Relaxed structures from a DFT study of CH3 adsorbed on Si-terminated C54-TiSi2(111) precovered with 3.7 N(CH3)2 per nm²

They can include metastable forms and reference structures, such as a clean host or a free molecule. Learned potentials proposed many of the starting structures, and made any amorphous part.

A slab (C11H33N5Si48Ti24), relaxed in rev-vdW-DF2 with the first 30 atoms held:
121
Lattice="11.8869 0 0 -3.2621 11.4608 0 0 0 25" pbc="T T F"
Si 0.07 2.651 6
Si 6.014 2.651 6
Si 2.945 6.471 6
Si 8.889 6.471 6
Si -0.123 10.292 6
Si 5.82 10.292 6
Si 3.042 1.896 6.934
Si 8.986 1.896 6.934
Si -0.026 5.716 6.934
Si 5.917 5.716 6.934
Si 2.849 9.536 6.934
Si 8.792 9.536 6.934
Ti 5.072 0.384 7.256
Ti 11.016 0.384 7.256
Ti 2.004 4.204 7.256
Ti 7.947 4.204 7.256
Ti -1.065 8.024 7.256
Ti 4.879 8.024 7.256
Ti -0.968 3.448 8.19
Ti 4.975 3.448 8.19
Ti 1.907 7.269 8.19
Ti 7.85 7.269 8.19
Ti -1.162 11.089 8.19
Ti 4.782 11.089 8.19
Si 1.062 1.936 8.512
Si 7.005 1.936 8.512
Si 3.937 5.757 8.512
Si 9.88 5.757 8.512
Si 0.868 9.577 8.512
Si 6.812 9.577 8.512
Si 9.917 1.176 9.446
Si 0.924 5.01 9.448
Si -2.12 8.855 9.438
Si 3.989 1.197 9.454
Si 6.852 5.032 9.451
Si 3.819 8.851 9.472
Si 2.922 3.449 9.738
Si 8.867 3.443 9.698
Si -0.14 7.264 9.704
Si 2.743 11.083 9.738
Si 8.665 11.089 9.733
Si 5.799 7.295 9.756
Si -0.059 2.701 10.535
Si 2.832 6.55 10.535
Si 8.785 6.511 10.524
Si 5.878 2.703 10.571
Si -0.227 10.349 10.588
Si 5.739 10.355 10.729
Ti 1.976 1.183 11.125
Ti 7.913 1.214 11.081
Ti -1.068 4.99 11.089
Ti 4.844 4.995 11.119
Ti 1.793 8.825 11.132
Ti 7.788 8.812 11.112
Ti 4.959 0.378 11.908
Ti 7.84 4.208 11.866
Ti -1.156 8.054 11.862
Ti 10.877 0.332 12.015
Ti 1.897 4.218 11.982
Ti 4.821 8.082 12.039
Si 6.764 6.497 12.146
Si 3.952 2.695 12.196
Si 9.856 2.731 12.193
Si 0.842 6.572 12.199
Si -2.139 10.334 12.201
Si 3.756 10.382 12.186
Si 0.277 2.404 12.871
Si 3.14 6.266 12.87
Si 9.098 6.358 12.868
Si 6.221 2.563 13.129
Si 0.148 10.11 13.189
Si 6.597 9.469 13.464
H 8.054 0.381 13.988
N 1.066 3.494 14.092
N 6.84 11.246 14.053
H -0.541 4.878 14.224
N 3.991 7.146 14.189
H 2.559 8.692 14.383
H 2.533 2.011 14.49
H 5.331 5.515 14.467
C 8.924 0.44 14.652
H 8.216 3.812 14.689
H -3.02 10.959 14.704
H 9.149 1.504 14.831
H -1.312 8.302 14.849
N 6.4 2.752 14.873
C 0.228 4.427 14.864
H 7.237 7.49 14.865
N 0.183 9.781 14.915
C 2.026 2.841 15.002
C 3.232 8.096 15.011
C 7.299 8.575 15.011
C 7.929 11.417 15.046
C 4.758 6.237 15.065
H 11.37 1.036 15.19
H 8.351 8.821 15.21
H 2.787 3.57 15.328
H 0.854 5.237 15.276
H 1.8 11.072 15.251
H 4.619 1.77 15.366
C 7.463 3.553 15.452
H 3.928 8.777 15.531
C -0.653 8.801 15.577
H 5.402 11.426 15.621
H -0.267 3.901 15.703
H 4.073 5.678 15.734
H 5.45 6.815 15.694
H 2.627 7.563 15.772
C 1.059 10.493 15.822
C 5.44 2.304 15.858
H 1.508 2.446 15.898
H 7.078 4.501 15.88
H 6.711 8.846 15.907
H 7.648 10.986 16.024
H -0.039 8.017 16.067
H 7.973 3.004 16.268
H 5.014 3.158 16.424
H -1.284 9.267 16.362
H 1.603 9.791 16.483
H 0.498 11.191 16.477
H 5.907 1.62 16.596

A slab (C11H33N5Si48Ti24), relaxed in rev-vdW-DF2 with the first 30 atoms held:
121
Lattice="11.8869 0 0 -3.2621 11.4608 0 0 0 25" pbc="T T F"
Si 0.07 2.651 6
Si 6.014 2.651 6
Si 2.945 6.471 6
Si 8.889 6.471 6
Si -0.123 10.292 6
Si 5.82 10.292 6
Si 3.042 1.896 6.934
Si 8.986 1.896 6.934
Si -0.026 5.716 6.934
Si 5.917 5.716 6.934
Si 2.849 9.536 6.934
Si 8.792 9.536 6.934
Ti 5.072 0.384 7.256
Ti 11.016 0.384 7.256
Ti 2.004 4.204 7.256
Ti 7.947 4.204 7.256
Ti -1.065 8.024 7.256
Ti 4.879 8.024 7.256
Ti -0.968 3.448 8.19
Ti 4.975 3.448 8.19
Ti 1.907 7.269 8.19
Ti 7.85 7.269 8.19
Ti -1.162 11.089 8.19
Ti 4.782 11.089 8.19
Si 1.062 1.936 8.512
Si 7.005 1.936 8.512
Si 3.937 5.757 8.512
Si 9.88 5.757 8.512
Si 0.868 9.577 8.512
Si 6.812 9.577 8.512
Si 3.98 1.21 9.445
Si 6.863 5.034 9.45
Si -2.151 8.846 9.448
Si 9.929 1.199 9.454
Si 0.918 5.021 9.45
Si 3.794 8.835 9.455
Si 2.92 3.463 9.73
Si 8.878 3.453 9.716
Si -0.14 7.276 9.72
Si 5.802 7.278 9.743
Si 2.736 11.087 9.71
Si 8.673 11.1 9.741
Si -0.044 2.723 10.568
Si 5.899 2.695 10.554
Si 2.837 6.543 10.577
Si 8.782 6.527 10.582
Si -0.244 10.328 10.578
Si 5.703 10.374 10.561
Ti 1.991 1.168 11.11
Ti -1.061 5.02 11.135
Ti 4.885 4.984 11.145
Ti 7.739 8.829 11.121
Ti 7.93 1.208 11.156
Ti 1.804 8.842 11.155
Ti 4.972 0.386 11.863
Ti 7.842 4.208 11.87
Ti -1.182 8.018 11.892
Ti 10.92 0.387 12.002
Ti 1.913 4.198 12.005
Ti 4.802 8.015 12.006
Si 3.96 2.677 12.148
Si 9.888 2.764 12.221
Si 6.886 6.517 12.205
Si 0.871 6.573 12.233
Si -2.159 10.334 12.209
Si 3.738 10.385 12.213
Si 0.325 2.359 12.915
Si 3.198 6.186 12.925
Si 6.05 10.02 12.906
Si 6.192 2.563 13.109
Si 0.104 10.18 13.146
Si 9.168 6.313 13.165
N 1.212 3.386 14.117
N 4.048 7.252 14.122
N 6.829 11.125 14.11
H 8.49 1.044 14.212
H 2.446 8.628 14.314
H 2.67 1.86 14.415
H -0.358 4.789 14.352
H 5.54 5.779 14.456
H 8.301 9.656 14.515
H 7.696 4.569 14.776
C 9.246 0.597 14.869
C 0.434 4.316 14.947
N 9.245 5.959 14.885
C 3.243 8.185 14.924
N 0.251 10.204 14.905
H 2.145 11.12 14.853
C 6.105 2.592 15.045
C 2.19 2.679 14.969
C 5.033 6.588 14.997
C 7.781 10.477 15.027
H -0.983 7.19 15.235
H 9.868 1.407 15.288
H 2.974 3.383 15.3
H 1.096 5.104 15.347
H 5.796 7.318 15.322
H 3.887 8.995 15.309
H -1.618 9.349 15.3
H 5.377 1.858 15.409
H 5.773 3.59 15.373
H 8.53 11.213 15.365
H 7.08 2.387 15.512
C 8.386 4.99 15.521
C 1.359 10.848 15.576
H 8.735 0.075 15.702
H -0.029 3.781 15.799
C -1.74 6.624 15.799
H 2.782 7.662 15.785
C -0.795 9.837 15.832
H 1.688 2.26 15.862
H 4.535 6.168 15.892
H 7.256 10.069 15.913
H 8.968 4.15 15.955
H 4.292 0.307 16.102
H 7.785 5.44 16.339
H 1.802 10.182 16.343
H -1.215 5.892 16.443
H -1.194 10.729 16.362
H 9.611 7.324 16.471
H -0.416 9.14 16.606

A slab (C11H33N5Si48Ti24), relaxed in rev-vdW-DF2 with the first 30 atoms held:
121
Lattice="11.8869 0 0 -3.2621 11.4608 0 0 0 25" pbc="T T F"
Si 0.07 2.651 6
Si 6.014 2.651 6
Si 2.945 6.471 6
Si 8.889 6.471 6
Si -0.123 10.292 6
Si 5.82 10.292 6
Si 3.042 1.896 6.934
Si 8.986 1.896 6.934
Si -0.026 5.716 6.934
Si 5.917 5.716 6.934
Si 2.849 9.536 6.934
Si 8.792 9.536 6.934
Ti 5.072 0.384 7.256
Ti 11.016 0.384 7.256
Ti 2.004 4.204 7.256
Ti 7.947 4.204 7.256
Ti -1.065 8.024 7.256
Ti 4.879 8.024 7.256
Ti -0.968 3.448 8.19
Ti 4.975 3.448 8.19
Ti 1.907 7.269 8.19
Ti 7.85 7.269 8.19
Ti -1.162 11.089 8.19
Ti 4.782 11.089 8.19
Si 1.062 1.936 8.512
Si 7.005 1.936 8.512
Si 3.937 5.757 8.512
Si 9.88 5.757 8.512
Si 0.868 9.577 8.512
Si 6.812 9.577 8.512
Si 3.985 1.206 9.447
Si 6.854 5.03 9.445
Si -2.15 8.854 9.449
Si 9.931 1.196 9.455
Si 0.917 5.02 9.454
Si 3.793 8.841 9.45
Si 8.873 3.447 9.71
Si 2.923 3.46 9.742
Si -0.134 7.274 9.716
Si 5.795 7.283 9.73
Si 2.734 11.096 9.72
Si 8.677 11.099 9.743
Si -0.046 2.735 10.561
Si 5.892 2.688 10.576
Si 2.831 6.543 10.568
Si 8.774 6.515 10.554
Si -0.229 10.347 10.582
Si 5.712 10.364 10.577
Ti 1.989 1.188 11.121
Ti 4.866 4.989 11.112
Ti 1.814 8.84 11.135
Ti 7.76 8.805 11.144
Ti 7.94 1.203 11.154
Ti -1.083 5.028 11.154
Ti 4.955 0.378 11.891
Ti 7.848 4.208 11.863
Ti -1.169 8.031 11.87
Ti 10.938 0.374 12.007
Ti 1.907 4.208 12.002
Ti 4.787 8.018 12.005
Si 3.977 2.693 12.209
Si 9.875 2.744 12.211
Si 6.835 6.497 12.151
Si 0.875 6.585 12.22
Si -2.127 10.338 12.204
Si 3.746 10.393 12.232
Si 0.3 2.378 12.906
Si 3.197 6.181 12.915
Si 6.074 10.004 12.925
Si 6.242 2.533 13.141
Si 9.07 6.386 13.109
Si 0.155 10.138 13.164
N 1.073 3.489 14.109
N 4.082 7.211 14.117
N 6.924 11.07 14.121
H -0.536 4.859 14.202
H 8.584 0.984 14.313
H 2.51 8.613 14.35
H 5.54 5.686 14.42
H 2.55 2.027 14.523
H 8.418 9.598 14.454
H 8.296 3.465 14.845
H -1.309 8.404 14.797
C 9.38 0.54 14.924
N 6.393 2.565 14.899
C 0.222 4.42 14.863
C 3.302 8.142 14.945
N 0.239 9.798 14.886
C 2.024 2.846 15.032
C 8.994 6.417 15.044
C 5.058 6.505 14.973
C 7.909 10.405 14.996
H 1.891 11.043 15.222
H 10.024 1.349 15.311
H 4.51 1.744 15.302
H 0.838 5.237 15.278
H 5.84 7.21 15.306
H 3.964 8.932 15.342
H 8.67 11.135 15.324
H 2.768 3.586 15.373
H 8.287 5.667 15.415
H 8.64 7.408 15.371
H 9.977 6.237 15.503
C -0.618 8.835 15.534
C 7.507 3.204 15.568
H -0.286 3.899 15.697
H 8.918 0.016 15.784
C 5.339 2.227 15.829
H 2.84 7.609 15.799
C 1.142 10.472 15.791
H 1.496 2.438 15.916
H 4.554 6.086 15.865
H 7.411 9.982 15.89
H -0.033 8.001 15.976
H 7.185 4.13 16.086
H 7.942 2.538 16.34
H 4.953 3.131 16.346
H -1.216 9.293 16.349
H 1.675 9.745 16.434
H 0.605 11.17 16.465
H 5.706 1.535 16.612

A slab (C10H30N5Si48Ti24), relaxed in rev-vdW-DF2 with the first 30 atoms held:
117
Lattice="11.8869 0 0 -3.2621 11.4608 0 0 0 25" pbc="T T F"
Si 0.07 2.651 6
Si 6.014 2.651 6
Si 2.945 6.471 6
Si 8.889 6.471 6
Si -0.123 10.292 6
Si 5.82 10.292 6
Si 3.042 1.896 6.934
Si 8.986 1.896 6.934
Si -0.026 5.716 6.934
Si 5.917 5.716 6.934
Si 2.849 9.536 6.934
Si 8.792 9.536 6.934
Ti 5.072 0.384 7.256
Ti 11.016 0.384 7.256
Ti 2.004 4.204 7.256
Ti 7.947 4.204 7.256
Ti -1.065 8.024 7.256
Ti 4.879 8.024 7.256
Ti -0.968 3.448 8.19
Ti 4.975 3.448 8.19
Ti 1.907 7.269 8.19
Ti 7.85 7.269 8.19
Ti -1.162 11.089 8.19
Ti 4.782 11.089 8.19
Si 1.062 1.936 8.512
Si 7.005 1.936 8.512
Si 3.937 5.757 8.512
Si 9.88 5.757 8.512
Si 0.868 9.577 8.512
Si 6.812 9.577 8.512
Si 3.982 1.203 9.446
Si 0.922 5.018 9.445
Si -2.138 8.853 9.449
Si 9.927 1.194 9.453
Si 6.861 5.029 9.454
Si 3.791 8.842 9.453
Si 8.869 3.445 9.703
Si 2.923 3.458 9.741
Si -0.14 7.273 9.71
Si 5.787 7.278 9.735
Si 2.728 11.098 9.723
Si 8.673 11.097 9.74
Si 8.789 6.522 10.538
Si -0.036 2.723 10.56
Si 5.89 2.688 10.575
Si 2.825 6.545 10.563
Si -0.231 10.342 10.588
Si 5.699 10.367 10.57
Ti 1.989 1.182 11.12
Ti -1.072 5.005 11.095
Ti 4.854 4.984 11.112
Ti 1.801 8.837 11.135
Ti 7.744 8.817 11.126
Ti 7.935 1.209 11.15
Ti 4.941 0.371 11.903
Ti 7.847 4.207 11.868
Ti -1.152 8.053 11.873
Ti 10.933 0.374 12.005
Ti 1.899 4.206 12.001
Ti 4.775 8.031 12.002
Si 6.755 6.495 12.144
Si 3.968 2.689 12.203
Si 9.885 2.744 12.188
Si 0.863 6.576 12.207
Si -2.142 10.339 12.194
Si 3.736 10.4 12.234
Si 0.31 2.366 12.912
Si 3.186 6.186 12.909
Si 9.07 6.391 12.898
Si 6.062 10.017 12.919
Si 6.244 2.525 13.125
Si 0.13 10.122 13.192
N 1.075 3.489 14.11
N 4.041 7.233 14.116
N 6.908 11.078 14.12
H -0.556 4.848 14.224
H 8.586 1.019 14.308
H 2.452 8.622 14.328
H 5.501 5.716 14.445
H 2.579 2.049 14.522
H 8.369 9.57 14.466
H 8.318 3.656 14.674
C 9.372 0.56 14.921
N 6.451 2.693 14.868
C 0.219 4.416 14.87
C 3.244 8.161 14.931
H -1.374 8.347 14.855
N 0.155 9.792 14.92
C 2.044 2.864 15.029
C 5.019 6.544 14.984
C 7.886 10.402 14.996
H 10.026 1.357 15.314
H 0.833 5.24 15.274
H 5.801 7.254 15.304
H 3.895 8.959 15.33
H 1.78 11.071 15.262
H 8.668 11.117 15.307
H 4.632 1.79 15.375
C 7.546 3.456 15.437
H 2.78 3.616 15.36
C -0.696 8.825 15.58
H -0.268 3.89 15.714
H 8.897 0.04 15.776
H 7.207 4.434 15.836
H 2.779 7.629 15.784
C 1.036 10.494 15.83
C 5.465 2.314 15.857
H 1.529 2.453 15.919
H 4.515 6.138 15.883
H 7.384 10.006 15.9
H -0.097 8.022 16.058
H 8.021 2.902 16.27
H 5.062 3.202 16.386
H -1.31 9.299 16.373
H 1.576 9.785 16.487
H 0.479 11.19 16.49
H 5.903 1.644 16.624
